{"compound": "GaPd5As", "space_group": "#123", "system": "n-type carriers", "method": "r2SCAN + spin-orbit coupling", "remark": "The undoped crystal's own electrons and holes change the coefficient by 10 μV/K or more up to 10²¹ per cm³ at 300 K, up to 10²¹ at 600 K and up to 10²¹ at 900 K, and the second set's often at heavier doping and lower temperature too. Those values, of which some even have their sign reversed, hang on the overlap, and on giving electrons and holes the same relaxation time. r2SCAN can close a real gap", "peak relaxation-time-normalized power factor at 300 K [×10¹⁰ W/(m K² s)]": 0.093, "peak relaxation-time-normalized power factor at 600 K [×10¹⁰ W/(m K² s)]": 0.10, "peak relaxation-time-normalized power factor at 900 K [×10¹⁰ W/(m K² s)]": 0.15}
{"compound": "galena (PbS)", "space_group": "#225", "system": "holes", "method": "HSE06 + spin-orbit coupling", "(S²σ/τ)_max at T = 300 K subject to abs(S) ≥ 100 μV/K [×10¹⁰ W/(m K² s)]": 4.6, "(S²σ/τ)_max at T = 600 K subject to abs(S) ≥ 100 μV/K [×10¹⁰ W/(m K² s)]": 16}
{"compound": "Be2MgTe3", "space_group": "#9", "system": "n-type carriers", "method": "r2SCAN + spin-orbit coupling", "(S²σ/τ)_max at T = 300 K subject to abs(S) ≥ 100 μV/K [×10¹⁰ W/(m K² s)]": 2.9, "(S²σ/τ)_max at T = 600 K subject to abs(S) ≥ 100 μV/K [×10¹⁰ W/(m K² s)]": 22}
{"compound": "AlRbO2", "space_group": "#227", "system": "holes", "method": "HSE06 + spin-orbit coupling", "peak relaxation-time-normalized power factor at 300 K [×10¹⁰ W/(m K² s)]": 37, "peak relaxation-time-normalized power factor at 600 K [×10¹⁰ W/(m K² s)]": 58, "peak relaxation-time-normalized power factor at 900 K [×10¹⁰ W/(m K² s)]": 69}